[DFT (r2SCAN)] B4VZr (space group #191), Hf_Zr center, 1 out of 4: lattice constant a = 3.076 angstrom, lattice constant c = 6.559 angstrom, average distance from the impurity site to the 12 nearest atoms = 2.513 angstrom, relative variation of the volume per atom = -0.529 %